[B3LYP-D3(BJ) energies with OrbMol vibrations in transition-state theory] B(C(F)(F)C(F)(F)F)Cl2 (reaction temp. 100 deg C): log (base 10) of the selectivity factor for oxide = -6.63
[B3LYP-D3(BJ) saddle energies with OrbMol vibrations in transition-state theory] B(CCC(F)(F)F)Cl2, 100 °C: log (base 10) of the selectivity factor for oxide = -4.99
[B3LYP-D3(BJ) saddle energies with OrbMol vibrations in transition-state theory] SiHF2(NHiPr), 450 °C: log (base 10) of the selectivity factor for oxide = 2.41
[B3LYP-D3(BJ) energies with OrbMol vibrations in transition-state theory] N,1,1,1-tetramethylsilanamine at 180 °C: log (base 10) of the selectivity factor for oxide = 10.0
[B3LYP-D3(BJ) saddle energies with OrbMol vibrations in transition-state theory] SnMe3(NEt2), 250 °C: log (base 10) of the selectivity factor for oxide = 8.70
[B3LYP-D3(BJ) saddle energies with OrbMol vibrations in transition-state theory] SiH(NMe2)3, 100 °C: log (base 10) of the selectivity factor for oxide = 9.89
[B3LYP-D3(BJ) energies with OrbMol vibrations in transition-state theory] SiMe3(NHtBu), 150 °C: log (base 10) of the selectivity factor for oxide = 10.9
[B3LYP-D3(BJ) saddle energies with OrbMol vibrations in transition-state theory] Me2Ge(NMe2)2 at 150 °C: log (base 10) of the selectivity factor for oxide = 12.7
[B3LYP-D3(BJ) saddle energies with OrbMol vibrations in transition-state theory] GeMe3(NEt2), 100 °C: log (base 10) of the selectivity factor for oxide = 12.4
[B3LYP-D3(BJ) energies with OrbMol vibrations in transition-state theory] SiMe(iPr)(NMe2)2, 240 °C: log (base 10) of the selectivity factor for oxide = 9.09
[B3LYP-D3(BJ) saddle energies with OrbMol vibrations in transition-state theory] CH3SiH2N(CH3)2 at 300 °C: log (base 10) of the selectivity factor for oxide = 6.60
[B3LYP-D3(BJ) energies with OrbMol vibrations in transition-state theory] SiMe(C(F)(F)C(F)(F)F)F(NMe2), 100 °C: log (base 10) of the selectivity factor for oxide = 6.77
[B3LYP-D3(BJ) saddle energies with OrbMol vibrations in transition-state theory] BMeCl(OCH2CF3), 375 °C: log (base 10) of the selectivity factor for oxide = -2.94
[B3LYP-D3(BJ) energies with OrbMol vibrations in transition-state theory] Ti[N(CH3)2]4 (T = 180 °C): log (base 10) of the selectivity factor for oxide = 8.64
[B3LYP-D3(BJ) saddle energies with OrbMol vibrations in transition-state theory] B(C(C(F)(F)F)C(F)(F)F)(N(C)CC(F)(F)F)2, 450 °C: log (base 10) of the selectivity factor for oxide = 2.99